Calculated properties

Q: What does DFT (PBEsol) give for CuNi (space group P3m1) (at 2 GPa)?
A: The cell parameter a is 2.468 Å, the cell parameter along the c axis is 8.129 Å, the mass density is 9.469 g cm⁻³, the avg. NN distance r<sub>NN</sub> is 2.451 Å, the minimum distance from Ni to its nearest neighbors is 2.433 Å and the first-shell Ni bond distance (max.) is 2.487 Å.

In experiments on AuCu3 (Pm-3m), the band gap is 0 eV (a metal, no gap).
Q: What does hybrid DFT (HSE06) give for L12 AuCu<sub>3</sub> (space group Pm-3m)?
A: The calculated E<sub>gap</sub> is 0.0 eV.

Q: What does DFT (PBEsol) give for Ga<sub>4</sub>HgP<sub>4</sub>Te (space group R3m)?
A: The calculated E<sub>gap</sub> is 0.0 eV.

Q: What does DFT (r2SCAN) give for In<sub>7</sub>P<sub>3</sub>As<sub>3</sub>Sb (space group Imm2) (+3.38% shear strain between [100] and [001])?
A: The energy difference ΔE with respect to the unstrained lattice is 3.893 meV per atom and the shear stress is 1.308 GPa.